Computed values

r²SCAN+rVV10 run on one Re atom on free-standing monolayer h-BN with a Stone-Wales defect, at the transition state for passing through finished: deformation energy of the sheet = 9.64 eV